At the rev-vdW-DF2 level, CCCHC(CF<sub>2</sub>)O adsorbed on Al/Cu-terminated θ-CuAl<sub>2</sub>(101) shows an adsorbate C–F bond length of 1.33 Å.